First-principles data

compound; space group; system; method; result
BaCu2SiSe4; #23; +1.6% uniaxial strain along [100]; HSE06 hybrid DFT; volume 25.5 Å³ per atom
CaP2O4; #139; -; DFT (PBEsol); lowest optical phonon at the zone centre (negative if imaginary) -494.1 cm⁻¹
MgV2S4; #58; -; SOGGA; theoretical smallest direct gap 0.730 eV
Rb3NbO8; #121; -; PBEsol+DMFT; "largest lasting moment of a d shell in the paramagnet 0.049 μB; largest instantaneous moment of a d shell 1.301 μB"
Ag2Sn3; #194; -; DFT (PBEsol); "density 7.969 g/cm³; mean distance to the nearest neighbour 2.822 Å; lattice constant a 4.525 Å; lattice constant c 13.44 Å; mean distance from the Sn site to its first shell of neighbours 2.981 Å"
ZrTaSnS6; #8; +1% biaxial strain in the (001) plane; LAK; density of states within about 0.2 eV of the Fermi level 0.263 states/eV per atom
Hf2ZrGeSe8; #65; -; r2SCAN meta-GGA; volume 25.7 Å³ per atom
ZrNi3Ge2; #194; -; DFT (PBEsol); energy of formation -0.59 eV per atom